Compound & Symmetry & System & Functional & Result & expt. \\
\hline
delta-Pd$_{2}$Al$_{3}$ & #164 & - & PET-OMAD-S (machine-learned potential) & frequency of the lowest Γ-point optical mode (negative values denote imaginary frequencies) 145.3 cm^-1 & - \\
Ca$_{2}$Ni$_{3}$Au & #166 & - & r²SCAN & frequency of the lowest Γ-point optical mode (negative values denote imaginary frequencies) 109.5 cm^-1 & - \\
CuAg$_{2}$In & #139 & - & PBEsol & frequency of the lowest Γ-point optical mode (negative values denote imaginary frequencies) 85.80 cm^-1 & - \\
TiSe & P63/mmc & -0.5% uniaxial strain along [0001] & HSE06 & frequency of the lowest Γ-point optical mode (negative values denote imaginary frequencies) 178.3 cm^-1 & - \\
CuInSe$_{2}$ & #156 & - & LDA & frequency of the lowest Γ-point optical mode (negative values denote imaginary frequencies) 32.99 cm^-1 & - \\
KInCl$_{3}$ & #146 & biaxially strained by +1% in the (0001) plane, cell otherwise fixed & PBEsol & frequency of the lowest Γ-point optical mode (negative values denote imaginary frequencies) 52.29 cm^-1; average electronic part of the relative permittivity 3.449; directionally averaged long-wavelength refractive index 1.857 & - \\
monoclinic HfO2 & P21/c & - & r²SCAN & frequency of the lowest Γ-point optical mode (negative values denote imaginary frequencies) 116.1 cm^-1; average lattice thermal conductivity at 300 K 12.80 W/mK; average lattice thermal conductivity of the isotopically pure crystal at 300 K 12.85 W/mK & thermal conductivity = 1.14 W/(m K) (monoclinic) \\
SrYCd$_{4}$ & #119 & - & r²SCAN & frequency of the lowest Γ-point optical mode (negative values denote imaginary frequencies) 36.30 cm^-1 & - \\
SnSi$_{3}$ & #187 & - & HSE06 & frequency of the lowest Γ-point optical mode (negative values denote imaginary frequencies) 52.04 cm^-1 & - \\
Mg$_{3}$Zn$_{2}$O$_{5}$ & #12 & (010) biaxial strain, ε = +1.5% & r²SCAN & frequency of the lowest Γ-point optical mode (negative values denote imaginary frequencies) 133.5 cm^-1 & - \\
SnGeTiO$_{6}$ & #149 & - & r²SCAN & frequency of the lowest Γ-point optical mode (negative values denote imaginary frequencies) 114.3 cm^-1 & - \\
LuRh$_{3}$B$_{2}$ & #191 & - & PET-MAD-S 1.6 (machine-learned potential) & frequency of the lowest Γ-point optical mode (negative values denote imaginary frequencies) 69.78 cm^-1 & - \\
KLiSO$_{4}$ & #216 & - & vdW-DF2 & frequency of the lowest Γ-point optical mode (negative values denote imaginary frequencies) -129.8 cm^-1 & - \\
wurtzite GaAs & #186 & biaxially strained by +3% in the (11-20) plane, cell otherwise fixed & PET-OMAD-S+D3(BJ) (machine-learned potential) & frequency of the lowest Γ-point optical mode (negative values denote imaginary frequencies) 57.07 cm^-1 & - \\
CdMg2S2Se & R3m & at 8 GPa & PBEsol & frequency of the lowest Γ-point optical mode (negative values denote imaginary frequencies) 20.69 cm^-1 & - \\
Mg$_{3}$CdS$_{4}$ & #115 & - & HSE06 & frequency of the lowest Γ-point optical mode (negative values denote imaginary frequencies) 64.76 cm^-1 & - \\